First-principles data

GGA-PBEsol gives an atomically thin sheet of Bi₂GeTe₄ (remark: doubtful) an electron affinity χ of 5.00 eV.